Computed values

When Ti₂RuSi₂ [Immm] is calculated with r²SCAN, the cell volume per atom is 15 Å³/atom.
When HfCu₂ [P6/mmm] (ε_biax = +1.5% in the (0001) plane) is calculated with SG4, the cell volume per atom is 15 Å³/atom.